Crystal & Case & Theory & Remark & avg. effective CN of La & Mean La–ligand bond length [Å] & Mean QTAIM charge of La [e] & Minimum La–La separation [Å] & Minimum distance between La and the oxygen vacancy [Å] & Mean bond-vector change far from the dopant atoms [Å] \\
\hline
freestanding (010)-oriented Hf$_{0.5}$Zr$_{0.5}$O$_2$ thin film 6 cation layers thick, cut from the ferroelectric orthorhombic Pca2_1 phase & polar axis c, Hf and Zr in alternate planes, 2×1 cell, bare, doped with 2 La for Hf and 1 O vacancy per 53 Å² cell, dopants in the outermost cation layer & r2SCAN+rVV10 & not checked against measurements; includes a lasting rearrangement of the host & 5.5 & 2.418 & 2.16 & 4.65 & 2.61 & 0.02 \\